1. 4H-silicon carbide, Sn interstitial migration, path: the lowest for long-range travel within one plane, charge 0: PBEsol (remark: depends on the cell's size; not checked against measurements) migration barrier 2.44 eV, migration volume (positive if pressure raises the barrier) 0.3 Å³, slope of the migration barrier with tensile biaxial strain in the (001) plane 359 meV/%, slope of the migration barrier with tensile strain under uniaxial stress along [100] (minimum over orientations) 92 meV/%, slope of the migration barrier with tensile strain under uniaxial stress along [100] (maximum over orientations) 179 meV/%